compound & symmetry & case & functional & remark & result \\
\hline
wurtzite aluminum nitride & No. 186 & Os$_\text{Al}$, charge -1, spin 1, about C3v symmetry, nucleus: Os with 4 N at 2.11 to 2.17 Å, part of the defect and with the most spin & HSE06 & - & Voronoi spin population of the atom 1.337 electrons; s contribution to the site's PAW-sphere spin magnetisation 0.067 electrons; integrated p spin density inside the atomic PAW sphere 0.031 electrons; N$_d$↑ − N$_d$↓ in the atom's PAW sphere 1.109 electrons; f component of the site's PAW-sphere spin magnetisation -0.004 electrons \\
bare rutile SnO2(110) & - & band of the antisymmetric Sn-O stretch of O bonded to Hf and three Sn (the higher in wavenumber of 2 such; one mode per cell) at the reacting site after the step HfCl4 → HfCl3* + Cl*, 1.3 nm² cell & PBEsol & the product may have lower forms & bond length averaged over the stretching bonds 2.140 angstrom \\
H-covered 4H-SiC(000-1) face (H:C = 1:1 in the top layer) after 12.2 H per nm² are replaced by Br & - & removal of one surface atom as SiBr(g), lateral cell area of 0.98 nm² & HSE06//r2SCAN+rVV10 & not checked against measurements; a rebuilt layer, which a real surface needn't reach; an upper bound; on the hexagonally stacked one of this polytype's two terraces & energy required for removal at the least strongly held site found, any ligands being taken from the surface 4.72 eV \\
ScBr$_3$ + SiH(CH$_3$)$_3$ → ScHBr$_2$ + SiBr(CH$_3$)$_3$ (gas-phase ligand exchange) & - & - & collision-limit rate theory on PW6B95-D3(BJ)//ωB97X-D3(BJ) & not checked against measurements; no saddle was found, and the real rate may be far lower & decadic logarithm of an upper limit on the reaction rate constant in cm³ per molecule per second at 100 °C in the high-pressure limit -24.8; decadic logarithm of an upper limit on the reaction rate constant in cm³ per molecule per second at 200 °C in the high-pressure limit -21.3; decadic logarithm of an upper limit on the reaction rate constant in cm³ per molecule per second at 300 °C in the high-pressure limit -19.0; decadic logarithm of an upper limit on the reaction rate constant in cm³ per molecule per second at 400 °C in the high-pressure limit -17.3 \\